bare tungsten(110), reaction Si(nPr)(OMe)3 → Si(nPr)(OMe)2* + OMe* (Si(nPr)(OMe)3 = trimethoxy(propyl)silane), 1.13 nm² surface unit cell | r²SCAN+rVV10 (remark: not checked against measurements) | reaction energy (from the separated reactants to the adsorbed products, with the surface annealed): -3.14 eV